{"formula": "ordered Hg₀.₆Zn₀.₄Te", "sg": "C2", "xc": "r2SCAN", "mean atomic volume [Å³/atom]": 32.5}
{"formula": "Tl2Cu2SnSe4", "sg": "Fmm2", "case": "(110) surface, 4.0 Å film", "xc": "HSE06", "electron affinity χ [eV]": 4.01}